Computed values

Calculations on AgTi3S6 [R-3] with r2SCAN yield a formation energy of -1.35 eV atom⁻¹. With r2SCAN, we obtain for Sc2MgPt4Al [P4/mmm] a formation energy of -1.16 eV atom⁻¹. Calculations on Rh7Zn [Fm-3m] with r2SCAN yield a formation energy of -0.09 eV atom⁻¹. With r2SCAN, we obtain for Y3Pd2CuAl3 [P-62m] a formation energy of -0.77 eV atom⁻¹. With r2SCAN, we obtain for KAc2NpO6(O2) [P2/m] a formation energy of -2.79 eV atom⁻¹. With r2SCAN, we obtain for La2Ag4Al5 [Immm] a formation energy of -0.34 eV atom⁻¹. With r²SCAN+rVV10, we obtain for Ag2SbTe2 [Pm] a formation energy of 0.04 eV atom⁻¹. Calculations on monoclinic RbH2PO4 [P21/c] with r2SCAN yield a formation energy of -1.95 eV atom⁻¹. Experiment gives RbH2PO4 (I-42d) a formation enthalpy of -1562.9 kJ/mol (298 K). Calculations on La2TiRh3Ge4 [P-4m2] with r2SCAN yield a formation energy of -0.87 eV atom⁻¹. With r2SCAN, we obtain for Tb2MgPd2 [P4/mbm] a formation energy of -0.80 eV atom⁻¹. Calculations on Hg2GeI6 [C2/m] with r²SCAN+rVV10 yield a formation energy of -0.29 eV atom⁻¹. With r²SCAN+U, we obtain for CsPu2Br6 [P-31m] a formation energy of -2.02 eV atom⁻¹. Calculations on CsCoUS3 [Cmcm] with r²SCAN+rVV10 yield a formation energy of -1.46 eV atom⁻¹. Calculations on TbBiI6 [C2] with r²SCAN+rVV10 yield a formation energy of -1.06 eV atom⁻¹. With r2SCAN, we obtain for RaAgF4 [I4/mcm] a formation energy of -2.71 eV atom⁻¹. With r2SCAN, we obtain for La5RhAu2N [Cmc2_1] a formation energy of -0.93 eV atom⁻¹. With r²SCAN+rVV10, we obtain for Ba2LaS3 [P-3m1] a formation energy of -2.43 eV atom⁻¹. With r2SCAN, we obtain for Hf4AgAuN2 [Amm2] a formation energy of -1.14 eV atom⁻¹. Calculations on zavaritskite (bismuthyl fluoride) [P4/nmm] with r2SCAN yield a formation energy of -1.92 eV atom⁻¹. Calculations on HfZr2TiO [P4/mmm] with r2SCAN yield a formation energy of -1.16 eV atom⁻¹. Calculations on C18H10Cl2CuN4 [P-1] with r²SCAN+rVV10 yield a formation energy of -0.04 eV atom⁻¹. With r2SCAN, we obtain for CeCm3N4 [Cmmm] a formation energy of -1.60 eV atom⁻¹. Calculations on Ta5Ga2C3 [R-3m] with r2SCAN yield a formation energy of -0.61 eV atom⁻¹. With r2SCAN, we obtain for Nb3W3Mo2 [Immm] a formation energy of -0.08 eV atom⁻¹.